Crystal  Symmetry  System  Functional  Remark  Result
PtPdGe2  Pmn2_1  -  DFT-PBE  -  heat of formation -0.47 eV atom⁻¹
SnSb  Pmna  (100) surface plane, 12.0 Å film  PBE+D3  doubtful: it includes the strain energy of another functional's geometry  specific surface energy 0.51 J/m²
MnGaAlSe4  R3m  two-dimensional crystal, 2 layers  PBE+D3(BJ)  -  total magnetic moment per atom 0.63 μB/atom
ordered In0.4Ga0.2Al0.4P  R3m  (11-20) surface plane, 8.0 Å film  revPBE+D3(BJ)  -  computed minimum direct band gap 1.747 eV
Zn2CdF2Br4  I4/mmm  -  PET-MAD-S 1.6 (machine-learned potential)  doubtful: the cell and its end members may not have kept one structure  energy relative to the composition-weighted average of Cd3F2Br4 and Zn3F2Br4 in their I4/mmm forms -16.47 meV per atom
GaAl2As3  Immm  -  SevenNet-0 (machine-learned potential)  -  atomic volume 18.8 Å3/atom
Mo4TeSe7  -  sheet  DFT-r2SCAN  doubtful  CBM depth below vacuum 4.14 eV
NiFe  R-3m  (10-10) surface plane, 4.3 Å film  DFT (LDA)  doubtful: it includes the strain energy of another functional's geometry  specific surface energy 3.15 J/m²
HfWO4  P2_1/c  (001) surface plane, 7.7 Å film  DFT (LDA)  -  CBM depth below vacuum 4.24 eV
Na2AuSn  F-43m  neutral vacant gold site, 32-atom cell, from the pure elements  DFT-PBEsol  -  energy of formation 1.49 eV
beta-CuAlO2  -  (100) surface plane, 10.4 Å film  DFT-PBEsol  -  CBM depth below vacuum 4.07 eV
GaAl2P3  P3m1  (11-20) surface, 7.8 Å film  MS2  -  ionization potential 5.95 eV